Formula & Case & Functional & Remark & Result \\
\hline
bare θ-TaN(0001), ending in Ta & surface Ta atom (bonded to 3 N, and to Ru of the adsorbate; level with the adsorbate-free surface's top heavy atom; one of 3 alike) beside reacted RuO4 (split into Ru (on Ta) and 4 × O (on Ta)), 1.12 nm⁻² coverage & r2SCAN ΔSCF on r2SCAN+rVV10 geometries & its lab check passed, but had no case like this; the surface is metastable, as it has a lower form; other products may be lower & core-level Ta 4f7/2 binding-energy shift (relative to the substrate's own line) -0.65 eV; initial-state part of the Ta 4f7/2 shift (relative to the substrate's own line) -0.28 eV; final-state (screening) part of the Ta 4f7/2 shift (relative to the substrate's own line) -0.37 eV \\
Ta2O5 (amorphous, 4.7 surface OH per nm²) & surface Ta atom (bonded to 6 O, and to O of the adsorbate; 3.7 Å below the adsorbate-free surface's top heavy atom) beside the adsorbed product of the step O-Hf(C5H5)(NMe2)2* + H2O → O-Hf(C5H5)(NMe2)(OH)* + HNMe2 (earlier: HfCp(NMe2)3 binds at O-H and loses NMe2 as HNMe2), 0.79 nm⁻² coverage & PBEsol ΔSCF on r2SCAN+rVV10 geometries & its lab check passed, but had no case like this; one small patch, and a learned potential made the glass; the surface is metastable, as it has a lower form; the product may have lower forms; less sure for a transition metal in a compound & core-level Ta 4f7/2 binding-energy shift (relative to the substrate's own line) -0.09 eV \\
In2O3(111) (bixbyite, clean surface) & Ta atom (in Cl4Ta; bonded to 4 Cl, and to 2 O of the surface) of reacted TaCl5 (split into Cl4Ta (on In and O) and Cl (on In)), 0.56 nm⁻² coverage & PBEsol ΔSCF on r2SCAN+rVV10 geometries & not checked against measurements; other products may be lower; less sure for a transition metal in a compound & core-level Ta 4f7/2 binding-energy shift (relative to Ta bonded to 5 Cl in gaseous TaCl5) -2.37 eV \\